{"formula": "Ir6MoTa5", "sg": "Cm", "case": "near configuration", "xc": "SevenNet-0 (machine-learned potential)", "E_int of the pair (< 0 for attraction) [eV]": 0.155}
{"formula": "Ir6Cu6Al11Ga", "sg": "P1", "case": "close pair", "xc": "PET-MAD-S 1.6 (machine-learned potential)", "remark": "doubtful: the cells may differ in a second way, such as a distortion that only some of them made, so their differences needn't come from the stated change", "E_int of the pair (< 0 for attraction) [eV]": -0.229}
{"formula": "Ge14Sb2Se19", "sg": "R3", "case": "pair in the far arrangement", "xc": "rVV10", "remark": "doubtful: the cells may differ in a second way, such as a distortion that only some of them made, so their differences needn't come from the stated change", "E_int of the pair (< 0 for attraction) [eV]": -0.517}
{"formula": "Sr2NiPt5Ga8", "sg": "Cm", "case": "middle pair", "xc": "rev-vdW-DF2", "remark": "doubtful: it includes the strain energy of another functional's geometry", "E_int of the pair (< 0 for attraction) [eV]": -0.218}
{"formula": "BeTe9Zn8", "sg": "Cm", "case": "middle pair", "xc": "HISS", "remark": "doubtful: it includes the strain energy of another functional's geometry", "E_int of the pair (< 0 for attraction) [eV]": -0.052}
{"formula": "Hg2Sb12Se7Te14", "sg": "R3", "case": "pair in the far arrangement", "xc": "optB88-vdW", "remark": "doubtful: it includes the strain energy of another functional's geometry", "E_int of the pair (< 0 for attraction) [eV]": 0.005}
{"formula": "ordered In0.25Al0.125Ga0.625As0.75Sb0.25", "sg": "Pm", "case": "near configuration", "xc": "HSE06", "remark": "doubtful: it includes the strain energy of another functional's geometry", "E_int of the pair (< 0 for attraction) [eV]": 0.005}
{"formula": "In9Mg2PbZr4", "sg": "Cm", "case": "middle pair", "xc": "r²SCAN+SOC", "remark": "doubtful: it includes the strain energy of another functional's geometry", "E_int of the pair (< 0 for attraction) [eV]": -0.073}
{"formula": "In4Pd11Si", "sg": "Cm", "case": "near configuration", "xc": "MACE-MPA-0 (machine-learned potential)", "E_int of the pair (< 0 for attraction) [eV]": -0.784}
{"formula": "In7NiSe8", "sg": "Cm", "case": "pair in the far arrangement", "xc": "HSE06", "remark": "doubtful: it includes the strain energy of another functional's geometry", "E_int of the pair (< 0 for attraction) [eV]": -1.549}
{"formula": "Ba3Mn3SSe8Zn3", "sg": "P1", "case": "middle pair", "xc": "PBE0", "remark": "not the ground state; doubtful: it includes the strain energy of another functional's geometry", "E_int of the pair (< 0 for attraction) [eV]": -0.006}
{"formula": "As4Ga7HgP4", "sg": "P1", "case": "near configuration", "xc": "r2SCAN", "E_int of the pair (< 0 for attraction) [eV]": -0.224}
{"formula": "In6ReSe7", "sg": "P1", "case": "far pair", "xc": "r2SCAN", "remark": "doubtful: it includes the strain energy of another functional's geometry", "E_int of the pair (< 0 for attraction) [eV]": -0.112}
{"formula": "Al21As9P10Si2", "sg": "P3", "case": "pair in the far arrangement", "xc": "PBEsol", "remark": "doubtful", "E_int of the pair (< 0 for attraction) [eV]": -0.051}
{"formula": "SnTi17", "sg": "Cmme", "case": "pair in the far arrangement", "xc": "SevenNet-l3i5 (machine-learned potential)", "E_int of the pair (< 0 for attraction) [eV]": 0.001}
{"formula": "V4O9Br", "sg": "P1", "case": "far pair", "xc": "r2SCAN", "remark": "doubtful: it includes the strain energy of another functional's geometry", "E_int of the pair (< 0 for attraction) [eV]": 0.272}
{"formula": "ordered Y2Ru3Si0.5Ge4.5", "sg": "P1", "case": "pair in the far arrangement", "xc": "PBEsol", "remark": "doubtful: the reference from which the result counts may be unsound", "E_int of the pair (< 0 for attraction) [eV]": 0.122}
{"formula": "Pb19S15Se6Sn2", "sg": "Cm", "case": "pair in the far arrangement", "xc": "HSE06", "remark": "doubtful: it includes the strain energy of another functional's geometry", "E_int of the pair (< 0 for attraction) [eV]": -0.011}
{"formula": "Ge6PSi14Sn3", "sg": "P1", "case": "near configuration", "xc": "vdW-DF2", "remark": "doubtful: it includes the strain energy of another functional's geometry", "E_int of the pair (< 0 for attraction) [eV]": 0.321}
{"formula": "ZrV7C4S4", "sg": "P-3m1", "case": "middle pair", "xc": "HSE06", "remark": "doubtful: it includes the strain energy of another functional's geometry", "E_int of the pair (< 0 for attraction) [eV]": 0.201}
{"formula": "Na10Pd5S9O", "sg": "P1", "case": "far pair", "xc": "HSE12", "remark": "doubtful: it includes the strain energy of another functional's geometry", "E_int of the pair (< 0 for attraction) [eV]": -0.083}
{"formula": "ordered Mg2.5Zn6.5Pt10Sn", "sg": "P1", "case": "pair in the far arrangement", "xc": "PBEsol", "remark": "doubtful", "E_int of the pair (< 0 for attraction) [eV]": 0.244}
{"formula": "AlCGa6N6", "sg": "C2", "case": "middle pair", "xc": "r²SCAN+D3(BJ)-ATM", "remark": "doubtful", "E_int of the pair (< 0 for attraction) [eV]": -0.040}
{"formula": "Co6Ge5Mn6W", "sg": "Cm", "case": "near configuration", "xc": "HISS", "remark": "doubtful: it includes the strain energy of another functional's geometry", "E_int of the pair (< 0 for attraction) [eV]": -1.351}